First-principles data

Calculations on a surface Mo atom (bonded to 10 Mo, and to S of the adsorbate; level with the adsorbate-free surface's top heavy atom) beside reacted SF4 (split into S (on Mo) and 4 × F (on Mo)) on Mo(110) (clean surface) (coverage 0.89 per nm²) with PBEsol ΔSCF on r2SCAN+rVV10 geometries (remark: its lab check passed, but had no case like this; other products may be lower) yield a binding energy of the Mo 3d5/2 photoemission line (zero at the Fermi level, calibrated using one measured line) of 227.74 eV and a Mo 3d5/2 binding energy shift relative to the substrate peak of -0.15 eV.